Within PBEsol+D3, an Au-for-Zn substitution (site 3 of 6) in Zn₆SeTe₅ [No. 8] (1 in every 18 substituted) (remark: doubtful: it includes the strain energy of another functional's geometry) is found to have a substitution energy E_sub of 1.9 eV.
A Si-for-P substitution in HgSbP [No. 156] (1 in every 24 substituted) was studied in r²SCAN, where its length of lattice vector a equals 3.869 angstrom, its lattice parameter c equals 5.823 angstrom, its average of the 6 shortest interatomic distances from the doping site equals 2.772 angstrom and its relative change in volume per atom equals -0.031 %.